We ran rev-vdW-DF2//r2SCAN+rVV10 on the reaction Hf* + F* + HCOOH(g) → Hf(HCOO)* + HF(g) at a top Hf atom (originally bonded to 6 F) on glassy HfOF2 (in-plane supercell area: 1.39 nm2) (remark: not checked against measurements; one site of one small amorphous model) and found that its reaction energy for uptake of the ligand is -0.19 eV.
When monoclinic (P21/c) HfO2 with Sc on 12.5% of the cation sites and compensating vacancies on 3.12% of the O sites (clamped to the polar phase's (001) plane at 0% biaxial strain, in its own lowest orientation, one quasi-random Hf28Sc4O62 cell) is calculated with DFT (r2SCAN) (remark: not checked against measurements), the mean static dielectric constant at fixed strain is 17.1, the static κ normal to the film at fixed strain, long axis out-of-plane, 2-fold axis in-plane is 15.2, the ⟨ε∞⟩ is 4.49, the minimum principal value of the static relative permittivity tensor at fixed strain is 14.7, the intermediate principal static dielectric constant (strain-clamped) is 18.2 and the highest principal static relative permittivity at constant strain is 18.5.
When breaking of the Si–O bond in the SiO2 model compound Si(OSiH3)(OH)2-OH by the HO2⁻ ion (its O–O bond remaining unbroken) under aqueous conditions (with 3 extra explicit water molecules and 1 M etchant, via an associative route) is calculated with ωB97M-V/C-PCM//B3LYP-D4 (remark: this method missed its lab check), the relative Gibbs energy of the pre-reactive complex (25 °C, separated reactants as zero) is -20.3 kJ/mol, the G_rel of the 1st TS (forming Si–O bond, 25 °C, zero at separated reactants) is 13.1 kJ/mol, the ΔG(separated reactants → intermediate adduct) at 25 °C is -5.4 kJ/mol, the ΔG‡ of the second TS (Si–O scission with H transfer, 25 °C) measured from the separated reactants is 51.5 kJ/mol and the ΔG of the product complex vs. separated reactants (25 °C) is -1.3 kJ/mol.
We ran hybrid DFT (HSE06) on Si on Hf's site next to Si on Hf's site in HfSiO4 (space group I41/amd) (charge +3, spin 3/2, about C1 symmetry, nucleus: O with 1 Si at 1.64 Å and 2 Hf at 2.15 to 2.22 Å, 4.43 Å from the atom with the most spin) and found that its p-orbital spin population in the atom's PAW sphere is 0.056 electrons.
When the reaction RhO(MeCp)* → Rh(MeCp)* + O* on Rh(100) is calculated with optB88-vdW//rev-vdW-DF2 (remark: the same calculation in rev-vdW-DF2 missed its lab check; a bond is so stretched that an adsorbate may be little more than its pieces), the transition-state energy relative to the adsorbed reactant is 0.33 eV.
We ran DFT (r2SCAN) on substitutional N on the Si site at a perfect screw dislocation in SiC (space group F-43m) (Burgers vector 1/2⟨110⟩, line along ⟨110⟩, core structure: glide set, reconstructed with a double period, one defect per 12.3 Å of line) (remark: this method missed its lab check in Si; the core shifts or is rebuilt, so it depends on the defects' spacing) and found that its segregation energy to the dislocation for charge state +1, sign chosen so that positive means attraction is 2.88 eV and its segregation energy to the dislocation for charge state 0, sign chosen so that positive means attraction is 3.02 eV.
When the reaction Te (adatom) + P (top layer) → Te (top layer) + P (adatom) (an adatom's exchange into the top layer) on clean GaP(110) (1.25 nm² cell) is calculated with transition-state theory on RPBE//r2SCAN+rVV10 (remark: not checked against measurements; this method's largest rise lies between other states), the log₁₀ of the first-order rate constant for barrier crossing at 400 °C, in s⁻¹ is 6.2, the log₁₀ of the first-order rate constant for barrier crossing at 550 °C, in s⁻¹ is 7.5 and the log₁₀ of the first-order rate constant for barrier crossing at 700 °C, in s⁻¹ is 8.3.
We ran HSE06+D3(BJ)//r2SCAN+rVV10 on an adsorbed Ge monomer on ML 1T-PtS2 (remark: not checked against measurements) and found that its Ead, free-atom reference (negative for exothermic adsorption) is -1.782 eV.
We ran HISS on C on O's site in HfZrO4 (space group Pc) (on the O site with 2 Hf + 2 Zr neighbours at a mean 2.19 Å, net spin 0 μB at charge +4 and 1 μB at charge +3, in a metastable form at charge +4) (remark: it has rearranged away from the named sites; such values missed their lab check) and found that its Eem for electron capture at q = +4 (vertical, if radiative) is 1.84 eV and its vertical optical ionization energy, electron to the conduction band, initial charge state +3 is 5.09 eV.
When (001)-oriented polar orthorhombic ZrO2 (space group Pca2_1) between short-circuited (110)-oriented molybdenum electrodes (8 cation planes thick, bcc Mo strained to fit the film, abrupt single-domain model, polarization counted from cubic fluorite, with 1/2 O added and 1/2 H added for each outermost cation at its top interface, polarized toward the top interface, at the interface that the polarization points toward) is calculated with r2SCAN+rVV10 (remark: not checked against measurements), the areal density of Zr(film)–Mo(electrode) contacts is 25.0 per nm², the shortest Zr(film)–Mo(electrode) distance is 2.94 Å and the mean contact distance between the film's zirconium and the electrode's molybdenum atoms is 3.33 Å.
We ran DFT (PBEsol) on Nb diffusion along the Cu(111)/β-Si3N4(0001) coincidence interface (9:1 heterointerface supercell, azimuthal angle 0°, misfit strain of -0.3% and -0.3% accommodated in Si3N4) (remark: the same calculation in r2SCAN missed its lab check; an idealized interface; may depend on the cell's width) and found that its Nb interstitial(cy) migration barrier along [-101] is 1.46 eV and its Nb interstitial(cy) migration barrier along [1-21] is 1.46 eV.
When a lone W adatom on the Pt-alloyed Mo(110) surface, with Pt in 25% of top-layer sites is calculated with r2SCAN+rVV10 (remark: this method missed its lab check on metal adatoms; the added element's arrangement is assumed), the Ead, free-atom reference (negative for exothermic adsorption) is -6.676 eV.